First-principles data

Crystal	System	Method	Remark	¹⁷O quadrupolar coupling constant C_Q [MHz]
a-InGaZnO4 (low density, 5.24 g/cc)	O atom (bonded to 1 Ga and 2 Zn; 2.99 Å from the defect) at an O vacancy holding one H (charge +1; as H on metal; the missing O was bonded to 1 In, 1 Ga and 1 Zn; nearest metals Ga at 1.5 Å, Zn at 2.4 Å, In at 3.3 Å, Zn at 3.4 Å and Zn at 3.4 Å)	LAK on r2SCAN geometries	such values missed their lab check; a learned potential made the glass	4.35